| Formula | Symmetry | System | Functional | Remark | Result |
|---|---|---|---|---|---|
| La1 S6 Sc3 | No. 11 | - | HSE06 + spin-orbit coupling | - | intrinsic thermopower at 900 K with a scattering rate proportional to the density of states 8 uV/K |
| P-43m Cu3TaS4(100) on I-4 Cu2ZnSnS4(001) | - | - | r²SCAN+rVV10 | - | ideal work of separation (W$_{sep}$) 0.84 J/m2; interface dipole -0.10 eV |
| Mg1 Rh1 Sm4 | No. 216 | - | r2SCAN | - | energy above the convex hull 0.0 meV/atom |
| MnFe5 | Cm | - | r²SCAN + spin-orbit coupling | - | orbital moment per Mn atom for M ∥ [0.39 0 1] 0.001 μ_B; Mn orbital moment for magnetization along [3 0 $\bar{2}$] 0.002 μ_B |
| Sb2 Sn2 Te5 | No. 164 | n-type carriers | HSE06 + spin-orbit coupling | - | Seebeck coefficient at 900 K and a carrier concentration of 1e+19 cm⁻³ 25 uV/K; Seebeck coefficient at 900 K and a carrier concentration of 1e+20 cm⁻³ -184 uV/K |
| PbBr$_{2}$(100) (Pnma) with a BeSiN$_{2}$(010) (Pna2$_{1}$) overlayer | - | - | r²SCAN+rVV10 with HSE06 band edges | this method missed its lab check | band offset CBM(BeSiN$_{2}$) − CBM(PbBr$_{2}$) 2.90 eV |
| Hf1 Ir2 Mg1 | No. 123 | - | r2SCAN | - | V$_{zz}$ at the Hf nucleus -5.40 ×10²¹ V/m² |
| Cu1 In1 Se4 Zn2 | No. 121 | chromium substituting for zinc | HSE06 | - | (+1/0) donor level above the valence band 0.07 eV; donor ionization energy (+1/0) 1.36 eV |